First-principles data

Ag4IBr4Cl (Cm) by r2SCAN meta-GGA -> density 5.65 g/cm³, energy above competing phases 36 meV/atom, cohesive energy 2.32 eV/atom
SrPdCd2 (Cmcm, no. 63) by DFT (PBEsol) -> density 7.49 g/cm³, states at Fermi level 0.56 per eV per atom
YbAg4 (I4/m) by DFT (PBE) -> density 10.00 g/cm³, energy above competing phases 30 meV/atom, cohesive energy 2.55 eV/atom, states at Fermi level 0.66 per eV per atom
NiPdZn2 (P4/mmm, no. 123) by r2SCAN meta-GGA -> density 9.63 g/cm³, energy above competing phases 21 meV/atom, cohesive energy 3.33 eV/atom, states at Fermi level 0.29 per eV per atom
Ca8Si19O40F12 (P1, no. 1) by DFT (PBEsol) -> density 2.61 g/cm³
Li2NiSi (F-43m, no. 216) by r2SCAN meta-GGA -> density 3.67 g/cm³, energy above competing phases 43 meV/atom, cohesive energy 3.46 eV/atom, states at Fermi level 0.40 per eV per atom
ordered Mg0.5Cd0.5SnP2 (P222_1, no. 17) by r2SCAN meta-GGA -> density 4.09 g/cm³, energy above competing phases 0 meV/atom, cohesive energy 3.15 eV/atom
VWP2 (P-3m1, no. 164) by r2SCAN meta-GGA -> density 8.92 g/cm³, energy above competing phases 40 meV/atom, cohesive energy 5.52 eV/atom, states at Fermi level 0.47 per eV per atom
Mn7NiSi12P (Cc, no. 9) by r2SCAN meta-GGA -> density 5.44 g/cm³, cohesive energy 4.37 eV/atom
ScMgSn (I4/mmm, no. 139) by r2SCAN meta-GGA -> density 4.54 g/cm³, energy above competing phases -20 meV/atom, cohesive energy 3.53 eV/atom, states at Fermi level 0.32 per eV per atom
LiTaF6 (R-3, no. 148) by r2SCAN meta-GGA -> density 4.73 g/cm³
Li4BN2(N3) (P2/m, no. 10) by r2SCAN meta-GGA -> density 1.62 g/cm³, energy above competing phases 63 meV/atom, cohesive energy 4.24 eV/atom
KTaSeF4 (Cc, no. 9) by r²SCAN+rVV10 -> density 4.43 g/cm³, cohesive energy 5.09 eV/atom
YAlSi (P6_3/mmc, no. 194) by r2SCAN meta-GGA -> density 3.95 g/cm³, energy above competing phases 32 meV/atom, cohesive energy 4.76 eV/atom, states at Fermi level 0.17 per eV per atom
ilmenite-type MgSnO3 (R-3, no. 148) by r2SCAN meta-GGA -> density 5.62 g/cm³, energy above competing phases 9 meV/atom, cohesive energy 5.01 eV/atom
Ni2Ga3 (P-3m1, no. 164) by r2SCAN meta-GGA -> density 7.98 g/cm³, energy above competing phases -41 meV/atom, cohesive energy 3.99 eV/atom, states at Fermi level 0.26 per eV per atom
PbLa4I5 (C2/m, no. 12) by r²SCAN+rVV10 -> density 5.84 g/cm³, energy above competing phases 28 meV/atom, cohesive energy 4.15 eV/atom, states at Fermi level 0.55 per eV per atom
SrRu2O6 (P-31m) by r2SCAN meta-GGA -> density 5.17 g/cm³, energy above competing phases -48 meV/atom, cohesive energy 5.16 eV/atom
TlPbLuF6 (F-43m, no. 216) by r2SCAN meta-GGA -> density 6.15 g/cm³, energy above competing phases 108 meV/atom, cohesive energy 4.75 eV/atom
ScOCl (Pmmn, no. 59) by r²SCAN+D4 -> density 2.87 g/cm³
LiYPb (F-43m, no. 216) by r2SCAN meta-GGA -> density 5.76 g/cm³, energy above competing phases 178 meV/atom, cohesive energy 3.34 eV/atom
USc2C3 (Immm, no. 71) by r2SCAN meta-GGA -> density 7.32 g/cm³, energy above competing phases -49 meV/atom, cohesive energy 6.64 eV/atom, states at Fermi level 0.10 per eV per atom
GaO(OH) (R3m) by r²SCAN+rVV10 -> density 4.90 g/cm³, cohesive energy 4.52 eV/atom [measured: GaO(OH) (orthorhombic, Pnma): density = 5.23 g/cm³ (298 K)]
ordered Ba0.5Ca0.5Nb2O4 (P2/c, no. 13) by r2SCAN meta-GGA -> density 5.97 g/cm³, energy above competing phases 38 meV/atom, cohesive energy 6.63 eV/atom
CaRhN (P4_2/mmc, no. 131) by r2SCAN meta-GGA -> density 5.39 g/cm³, energy above competing phases -107 meV/atom, cohesive energy 4.82 eV/atom, states at Fermi level 0.42 per eV per atom
Cu3Te2S (Amm2, no. 38) by DFT (PBEsol) -> density 6.35 g/cm³, states at Fermi level 0.31 per eV per atom
CaPdSb (Pnma, no. 62) by r2SCAN meta-GGA -> density 6.56 g/cm³, energy above competing phases -54 meV/atom, cohesive energy 3.92 eV/atom, states at Fermi level 0.46 per eV per atom
Li3Ir2 (R-3m, no. 166) by r2SCAN meta-GGA -> density 9.64 g/cm³, energy above competing phases 120 meV/atom, cohesive energy 3.98 eV/atom, states at Fermi level 0.65 per eV per atom
LiCdSb (P6_3mc, no. 186) by r²SCAN+rVV10 -> density 5.55 g/cm³, cohesive energy 2.32 eV/atom
CaAu2Si2 (I4/mmm, no. 139) by r2SCAN meta-GGA -> density 8.63 g/cm³, cohesive energy 4.16 eV/atom, states at Fermi level 0.26 per eV per atom
1T-HfS2 (P-3m1, no. 164) by r²SCAN+D4 -> density 5.90 g/cm³, energy above competing phases -90 meV/atom [measured: density = 6.03 g/cm³]
Na2AgSbS3 (Cm, no. 8) by r2SCAN meta-GGA -> density 3.68 g/cm³, energy above competing phases 43 meV/atom, cohesive energy 3.09 eV/atom